Calculated properties

[rev-vdW-DF2] unpassivated (10-10) face of wurtzite ZnO, ordered monolayer of the amine C12H27N (R-NH2 → RNH2*, R = dodecyl), surface density 2.98 molecules per nm², 1 in each cell: number of gauche defects in the tails = 0 per cell, mean molecule–substrate bond count = 1 per molecule, length of the bond between the molecule's nitrogen atom and the surface zinc atom = 2.06 Å
[optB88-vdW//rev-vdW-DF2] reaction Al(Me-amd)(CH3)2* → Al(Me-amd)(CH3)* + CH3* on Al/Cu-terminated θ-CuAl2(101), Me-amd: N,N'-dimethylacetamidinate (remark: the same calculation in rev-vdW-DF2 missed its lab check): transition-state energy relative to the adsorbed reactant = 0.30 eV, apparent activation energy relative to the gas-phase reactant = -1.17 eV
[HSE06 on r2SCAN geometries] heavily vanadium-doped 3C-SiC (F-43m, doping concentration 1.5×10²¹ cm⁻³, 3.12% C-site substitution), neutral dopants in a periodic supercell, lattice constants fixed at the undoped r2SCAN values, 3m site symmetry, without SOC (remark: not checked against measurements; the conduction band edge is ill-defined): dopant-induced energy shift of the lowest level arising from conduction-band-edge splitting in the majority-spin channel = -1.134 eV, fraction of the majority-spin conduction-band-edge spectral weight in the lowest of its split levels = 13 %, energy shift upon doping of the second-lowest majority-spin level of the split conduction band minimum = -0.975 eV, spectral weight of level 2 (second-lowest in energy) of the split conduction band edge, majority spin = 25 %, shift upon doping of the third-lowest split CB-edge level, spin-majority = 0.494 eV, spectral weight of the third-lowest component of the split conduction band edge, spin majority = 38 %
[ωB97M-V/C-PCM//B3LYP-D4] water-induced In–N bond scission in aqueous InF2(H2O)-NHIn(OH)2(H2O) (a molecular model of InN), hydrolysis in pure water, 3 additional explicit water molecules (remark: this method missed its lab check; the change with temperature is unreliable; the metal has fewer neighbors than in many solids, so may react far more easily than its film; the metal may hold too few waters; ωB97M-V's barriers on metals are below measured ones; forms with a further bridge, which can be much lower, were left out): common logarithm of the transition-state theory (TST) rate per bond per second in pure water at 80 °C = 2.3, common logarithm of the transition-state theory (TST) rate per bond per second in pure water at 160 °C = 4.1